Computed values

[DFT-PBEsol] rutile TiO2 with 2 Ti replaced by La and 2 interstitial lithium in a supercell of 8 formula units, space group P1, lowest-energy configuration sampled, fully relaxed at zero pressure, a ≤ b in the parent rutile frame (remark: the same calculation in r2SCAN+rVV10 missed its lab check; the rutile cell is partly reconstructed; undoped rutile TiO2 comes out much too soft): frequency of the soft mode polarized along a = 213 cm^-1, frequency of the b-polarised soft phonon = 165 cm^-1, soft-mode frequency along the c axis = 222 cm^-1, a-axis soft-mode contribution normalized to the a-axis ionic dielectric constant = 0.09, relative contribution of the soft mode to the lattice dielectric constant along b = 0.07, relative contribution of the soft mode to the lattice dielectric constant along c = 0.08
[DFT (LDA)] perovskite CaTiO3 with 1 La for Ca and 1 Na for Ca in 8 formula units, lowest arrangement found, stress-free, space group Pm, pseudocubic axes a ≤ b ≤ c (remark: the same calculation in r2SCAN+rVV10 missed its lab check; the perovskite cell's tilts and polarity may come from its cation order; the cell is polar, so this may be a frozen ferroelectric's response): frequency of the soft mode polarized along a = 88 cm^-1, frequency of the b-polarised soft phonon = 106 cm^-1, soft-mode frequency along the c axis = 106 cm^-1, a-axis soft-mode contribution normalized to the a-axis ionic dielectric constant = 0.43, relative contribution of the soft mode to the lattice dielectric constant along b = 0.21, relative contribution of the soft mode to the lattice dielectric constant along c = 0.15
[DFT-PBEsol] RP Ca4Zr3O10, epitaxial (001) film at -2% misfit strain, P21/c symmetry, axes referred to the undistorted Ruddlesden-Popper cell, a ≤ b (remark: the same calculation in r2SCAN+rVV10 missed its lab check; the Ruddlesden-Popper cell can't hold tilts that may lower it; r2SCAN+rVV10 missed a lab check of how strain shifts anatase's soft mode): frequency of the soft mode polarized along a = 122 cm^-1, frequency of the b-polarised soft phonon = 122 cm^-1, soft-mode frequency along the c axis = 72 cm^-1, a-axis soft-mode contribution normalized to the a-axis ionic dielectric constant = 0.15, relative contribution of the soft mode to the lattice dielectric constant along b = 0.15, relative contribution of the soft mode to the lattice dielectric constant along c = 0.49
[DFT (LDA)] a (100) superlattice of anatase TiO2 and ZrO2, 3 and 1 cation planes in turn, stress-free, space group P21/m, the ideal anatase cell's axes (remark: the same calculation in r2SCAN+rVV10 missed its lab check): frequency of the soft mode polarized along a = 119 cm^-1, frequency of the b-polarised soft phonon = 49 cm^-1, soft-mode frequency along the c axis = 293 cm^-1, a-axis soft-mode contribution normalized to the a-axis ionic dielectric constant = 0.63, relative contribution of the soft mode to the lattice dielectric constant along b = 0.10, relative contribution of the soft mode to the lattice dielectric constant along c = 0.49
[r2SCAN+rVV10] perovskite SrHfO3 with 1 La for Sr and 1 K for Sr in 8 formula units, lowest arrangement found, stress-free, space group Pm, pseudocubic axes a ≤ b ≤ c (remark: this method missed its lab check): frequency of the soft mode polarized along a = 205 cm^-1, frequency of the b-polarised soft phonon = 217 cm^-1, soft-mode frequency along the c axis = 217 cm^-1, a-axis soft-mode contribution normalized to the a-axis ionic dielectric constant = 0.28, relative contribution of the soft mode to the lattice dielectric constant along b = 0.09, relative contribution of the soft mode to the lattice dielectric constant along c = 0.18
[DFT (LDA)] Ruddlesden-Popper Sr5Ti4O13 with 1 K for Sr and 1 Ta for Ti in 2 formula units, lowest arrangement found, stress-free, space group C2, the ideal Ruddlesden-Popper cell's axes a ≤ b (remark: the same calculation in r2SCAN+rVV10 missed its lab check; the cell is polar, so this may be a frozen ferroelectric's response): frequency of the soft mode polarized along a = 118 cm^-1, frequency of the b-polarised soft phonon = 105 cm^-1, soft-mode frequency along the c axis = 233 cm^-1, a-axis soft-mode contribution normalized to the a-axis ionic dielectric constant = 0.34, relative contribution of the soft mode to the lattice dielectric constant along b = 0.14, relative contribution of the soft mode to the lattice dielectric constant along c = 0.12
[r2SCAN+rVV10] rutile-phase TiO2 containing 1 Lu in place of Ti and 1 F in place of O per 16 formula units, most stable ordering identified (Cm), optimized at zero stress, undistorted rutile axes labeled so that a ≤ b (remark: this method missed its lab check; the rutile cell can't hold a distortion that may lower it; the cell is polar, so this may be a frozen ferroelectric's response; undoped rutile TiO2 comes out much too soft): frequency of the soft mode polarized along a = 41 cm^-1, frequency of the b-polarised soft phonon = 41 cm^-1, soft-mode frequency along the c axis = 35 cm^-1, a-axis soft-mode contribution normalized to the a-axis ionic dielectric constant = 0.17, relative contribution of the soft mode to the lattice dielectric constant along b = 0.17, relative contribution of the soft mode to the lattice dielectric constant along c = 0.67
[r2SCAN+rVV10] Sb-doped anatase TiO2 (4 Sb on Ti sites and 1 Ti vacancy per 16 formula units), most stable configuration found, fully relaxed cell, P1 symmetry, ideal anatase axes with a ≤ b (remark: this method missed its lab check): frequency of the soft mode polarized along a = 155 cm^-1, frequency of the b-polarised soft phonon = 264 cm^-1, soft-mode frequency along the c axis = 339 cm^-1, a-axis soft-mode contribution normalized to the a-axis ionic dielectric constant = 0.15, relative contribution of the soft mode to the lattice dielectric constant along b = 0.16, relative contribution of the soft mode to the lattice dielectric constant along c = 0.29
[DFT (LDA)] rutile TiO2 with 4 Ti replaced by P, plus 1 Ti vacancy, per 12 formula units, space group C2, lowest-energy configuration sampled, fully relaxed at zero pressure, a ≤ b in the parent rutile frame (remark: the same calculation in r2SCAN+rVV10 missed its lab check; the rutile cell is partly reconstructed; undoped rutile TiO2 comes out much too soft): frequency of the soft mode polarized along a = 197 cm^-1, frequency of the b-polarised soft phonon = 313 cm^-1, soft-mode frequency along the c axis = 210 cm^-1, a-axis soft-mode contribution normalized to the a-axis ionic dielectric constant = 0.11, relative contribution of the soft mode to the lattice dielectric constant along b = 0.17, relative contribution of the soft mode to the lattice dielectric constant along c = 0.11
[DFT-PBEsol] perovskite SrZrO3 with 1 Ge for Zr in 8 formula units, stress-free, space group P-1, pseudocubic axes a ≤ b ≤ c (remark: the same calculation in r2SCAN+rVV10 missed its lab check): frequency of the soft mode polarized along a = 76 cm^-1, frequency of the b-polarised soft phonon = 80 cm^-1, soft-mode frequency along the c axis = 222 cm^-1, a-axis soft-mode contribution normalized to the a-axis ionic dielectric constant = 0.15, relative contribution of the soft mode to the lattice dielectric constant along b = 0.11, relative contribution of the soft mode to the lattice dielectric constant along c = 0.13
[DFT (LDA)] perovskite CaTiO3 with 1 Na for Ca and 1 F for O in 8 formula units, lowest arrangement found, stress-free, space group Pm, pseudocubic axes a ≤ b ≤ c (remark: the same calculation in r2SCAN+rVV10 missed its lab check; the perovskite cell's tilts and polarity may come from its cation order; the cell is polar, so this may be a frozen ferroelectric's response): frequency of the soft mode polarized along a = 99 cm^-1, frequency of the b-polarised soft phonon = 98 cm^-1, soft-mode frequency along the c axis = 133 cm^-1, a-axis soft-mode contribution normalized to the a-axis ionic dielectric constant = 0.27, relative contribution of the soft mode to the lattice dielectric constant along b = 0.45, relative contribution of the soft mode to the lattice dielectric constant along c = 0.23
[DFT (LDA)] perovskite BaTiO3 with 4 K for Ba and 4 Nb for Ti in 8 formula units, one quasi-random cell, stress-free, space group Cc, pseudocubic axes a ≤ b ≤ c (remark: the same calculation in r2SCAN+rVV10 missed its lab check; the cell is polar, so this may be a frozen ferroelectric's response): frequency of the soft mode polarized along a = 101 cm^-1, frequency of the b-polarised soft phonon = 112 cm^-1, soft-mode frequency along the c axis = 112 cm^-1, a-axis soft-mode contribution normalized to the a-axis ionic dielectric constant = 0.36, relative contribution of the soft mode to the lattice dielectric constant along b = 0.13, relative contribution of the soft mode to the lattice dielectric constant along c = 0.13
[r2SCAN+rVV10] RP Sr4Ti3O10, (001) film clamped to the lattice of LaNiO3, space group Cmce, the ideal Ruddlesden-Popper cell's axes a ≤ b (remark: this method missed its lab check; the Ruddlesden-Popper cell can't hold tilts that may lower it; r2SCAN+rVV10 missed a lab check of how strain shifts anatase's soft mode): frequency of the soft mode polarized along a = 137 cm^-1, frequency of the b-polarised soft phonon = 137 cm^-1, soft-mode frequency along the c axis = 154 cm^-1, a-axis soft-mode contribution normalized to the a-axis ionic dielectric constant = 0.11, relative contribution of the soft mode to the lattice dielectric constant along b = 0.11, relative contribution of the soft mode to the lattice dielectric constant along c = 0.12
[DFT-PBEsol] perovskite-phase BaTiO3 with Pb occupying 1 of the Ba sites in 8 formula units, space group R3m, zero stress, pseudocubic axes with a ≤ b ≤ c (remark: the same calculation in r2SCAN+rVV10 missed its lab check; the cell is polar, so this may be a frozen ferroelectric's response): frequency of the soft mode polarized along a = 48 cm^-1, frequency of the b-polarised soft phonon = 48 cm^-1, soft-mode frequency along the c axis = 48 cm^-1, a-axis soft-mode contribution normalized to the a-axis ionic dielectric constant = 0.22, relative contribution of the soft mode to the lattice dielectric constant along b = 0.22, relative contribution of the soft mode to the lattice dielectric constant along c = 0.22
[DFT (LDA)] perovskite-phase CaTiO3 with La occupying 1 of the Ca sites and Sc occupying 1 of the Ti sites in 8 formula units, one SQS supercell relaxed to zero stress, P1 symmetry, pseudocubic a ≤ b ≤ c (remark: the same calculation in r2SCAN+rVV10 missed its lab check; the perovskite cell's tilts and polarity may come from its cation order; functionals disagree on how polar it is; the cell is polar, so this may be a frozen ferroelectric's response): frequency of the soft mode polarized along a = 54 cm^-1, frequency of the b-polarised soft phonon = 54 cm^-1, soft-mode frequency along the c axis = 54 cm^-1, a-axis soft-mode contribution normalized to the a-axis ionic dielectric constant = 0.19, relative contribution of the soft mode to the lattice dielectric constant along b = 0.22, relative contribution of the soft mode to the lattice dielectric constant along c = 0.33
[r2SCAN+rVV10] rutile TiO2 with 4 interstitial H and 1 Ti vacancy in 16 formula units, space group P1, lowest-energy configuration sampled, fully relaxed at zero pressure, a ≤ b in the parent rutile frame (remark: this method missed its lab check; the rutile cell can't hold a distortion that may lower it; the cell is polar, so this may be a frozen ferroelectric's response; undoped rutile TiO2 comes out much too soft): frequency of the soft mode polarized along a = 64 cm^-1, frequency of the b-polarised soft phonon = 64 cm^-1, soft-mode frequency along the c axis = 67 cm^-1, a-axis soft-mode contribution normalized to the a-axis ionic dielectric constant = 0.34, relative contribution of the soft mode to the lattice dielectric constant along b = 0.38, relative contribution of the soft mode to the lattice dielectric constant along c = 0.37